Simulation summary

Calculations on Fe5RhAl6 [P2/m] with r²SCAN yield a bulk modulus of 134 GPa.